1. Bi segregated at the Σ9 (114)[1-10] symmetric tilt grain boundary in fcc Cu, replacing the least crowded copper atom, one solute atom for every 1.08 nm²: DFT-r2SCAN (remark: this method missed its lab check) segregation energy relative to a substitutional site in bulk Cu (negative = favorable segregation) -0.97 eV
2. Nb at the Cu/TaN coincidence phase boundary, (111) plane of Cu against the N-terminated (0001) plane of WC-type TaN, substituting on the most compressed Cu site, one solute atom per 0.66 nm², matched at 4:3 surface cells, rotated by 30°, TaN strained by -0.6% and -0.6%: DFT-r2SCAN (remark: not checked against measurements; an idealized interface, with no sites tried inside the TaN; may depend strongly on the coverage; the two sides sheared, so it depends on the coverage) segregation energy relative to a substitutional site in bulk Cu (negative = favorable segregation) 0.02 eV